According to r2SCAN ΔSCF on r2SCAN+rVV10 geometries, an N atom (in C3H10N, which has no bond to the surface; bonded to 2 H and 2 C; donating 2 H bonds to O) of reacted HNEtMe (turned into C3H10N (with H from the slab, with no bond to the surface)) on (0001) surface of α-quartz (SiO₂) with 9.7 geminal silanol groups per nm² (0.70 nm⁻² coverage) (remark: not checked against measurements; other products may be lower) has a core-level N 1s binding-energy shift (relative to N bonded to H and 2 C in gaseous HNEtMe) of 2.03 eV, an initial-state part of the N 1s shift (relative to N bonded to H and 2 C in gaseous HNEtMe) of 2.99 eV and a final-state (screening) part of the N 1s shift (relative to N bonded to H and 2 C in gaseous HNEtMe) of -0.96 eV.